With r2SCAN-D4//ωB97X-D3(BJ), we obtain for the gas-phase ion-pair formation e⁻ + Nb(NtBu)Cl2 → Nb(NtBu)Cl⁺ + Cl⁻ + e⁻ (remark: not checked against measurements) a thermochemical threshold energy at 0 K of 8.19 eV.

Calculations on dissociative electron attachment to gas-phase SiFI3 yielding SiFI2⁻ + I with r2SCAN-D4//ωB97X-D3(BJ) (remark: not checked against measurements) yield a thermochemical threshold energy at 0 K of -0.04 eV.

With r2SCAN-D4//ωB97X-D3(BJ), we obtain for the gas-phase dissociative electron attachment e⁻ + Nb(NtBu)(OH)3 → Nb(NtBu)(OH)2⁻ + OH (remark: not checked against measurements) a thermochemical threshold energy at 0 K of 4.42 eV.

Calculations on the gas-phase dissociative electron attachment e⁻ + Ir(thd)(CO) → Ir(CO) + thd⁻ (thd: 2,2,6,6-tetramethyl-3,5-heptanedionato) with ωB97M-V//ωB97X-D3(BJ) (remark: not checked against measurements) yield a thermochemical threshold energy at 0 K of 0.82 eV.